DFT results

When tetragonal HfZrMoCu (P4mm) is calculated with SevenNet-0 (machine-learned potential) (remark: doubtful: it relaxed to a cell whose proportions differ from the given one's by over 8%; without LO-TO splitting), the maximum zone-center phonon frequency (no LO-TO splitting) is 146 1/cm.
We ran HSE06 on tetragonal Cd$_2$HgS$_2$Te (I-4m2) (remark: without LO-TO splitting) and found that its maximum zone-center phonon frequency (no LO-TO splitting) is 265 1/cm.
When rhombohedral CdSiF$_6$ (R-3) (-2% (10-10) biaxial strain) is calculated with PBEsol (remark: without LO-TO splitting), the maximum zone-center phonon frequency (no LO-TO splitting) is 693 1/cm.
When tetragonal NiCu$_2$Sn (P4/mmm) is calculated with LDA (remark: without LO-TO splitting), the maximum zone-center phonon frequency (no LO-TO splitting) is 233 1/cm.
We ran PBEsol on ScZr2ZnN (P4/mmm) (remark: without LO-TO splitting) and found that its maximum zone-center phonon frequency (no LO-TO splitting) is 604 1/cm.
We ran PBEsol on orthorhombic LuMg$_5$Pd$_3$Zn$_3$ (Imm2) (remark: without LO-TO splitting) and found that its maximum zone-center phonon frequency (no LO-TO splitting) is 276 1/cm.
When Zr2InAl (I-4m2) is calculated with MACE-MPA-0 (machine-learned potential) (remark: without LO-TO splitting), the maximum zone-center phonon frequency (no LO-TO splitting) is 177 1/cm.
When rhombohedral Sr$_2$STe (R-3m) is calculated with PBEsol (remark: without LO-TO splitting), the maximum zone-center phonon frequency (no LO-TO splitting) is 189 1/cm.
When TiZn2Si (P4/mmm) (+2% biaxial strain in the (001) plane, other dimensions held) is calculated with HSEsol (remark: without LO-TO splitting), the maximum zone-center phonon frequency (no LO-TO splitting) is 313 1/cm.
When LiCuInAlTe4 (I-4) (+1% uniaxial strain along [110]) is calculated with r2SCAN (remark: without LO-TO splitting), the maximum zone-center phonon frequency (no LO-TO splitting) is 352 1/cm.
When tetragonal Fr$_5$CuO$_2$Po (P4/mmm) (uniaxial strain ∥ [110]: +1%) is calculated with PBEsol (remark: without LO-TO splitting), the maximum zone-center phonon frequency (no LO-TO splitting) is 599 1/cm.
When trigonal Hf$_3$PtSe$_8$ (P-3m1) (-0.8% (0001) biaxial strain) is calculated with HSE06+D3(BJ) (remark: without LO-TO splitting), the maximum zone-center phonon frequency (no LO-TO splitting) is 252 1/cm.